{"compound": "MoPt2Se4Te2", "space_group": "Cm", "method": "rev-vdW-DF2", "unit cell dimension a [Å]": 19.14, "unit-cell edge length b [Å]": 3.739, "unit cell dimension c [Å]": 5.710, "density [g/cm^3]": 8.599, "nearest-neighbor distance averaged over all atoms [Å]": 2.548, "β angle of the conventional unit cell [degrees]": 92.07}
{"compound": "Ir2FeHf", "space_group": "P4/mmm", "method": "mTASK", "electronic DOS in a window of about ±0.2 eV centered on the Fermi energy [states/eV per atom]": 0.774, "average vF [10⁵ m/s]": 4.159, "spin polarization ratio near the Fermi energy [%]": -29.21, "highest spin moment of any atom [Bohr magnetons]": 3.063}
{"compound": "WSc2", "space_group": "I4/mmm", "system": "on the lattice of U2W", "method": "HSE03", "computed energy band gap [eV]": 0.00}
{"compound": "In2IrBa", "space_group": "Cmcm", "system": "at 1 GPa", "method": "DFT-r2SCAN", "maximum first-shell Ir–neighbour separation r_max [Å]": 3.457, "change in cell volume [%]": -2.113}